First-principles data

HSE06 gives a vacancy on the selenium sublattice (V(Se)) in AgYBaSe3 in Cmcm, orthorhombic (site 8f at 0 0.36 0.05) (remark: further charges may be stable) a transition level above valence band (+2/+1) of 0.85 eV, a transition level below conduction band (+2/+1) of 1.22 eV, a transition level above valence band (+1/0) of 1.19 eV and a transition level below conduction band (+1/0) of 0.88 eV.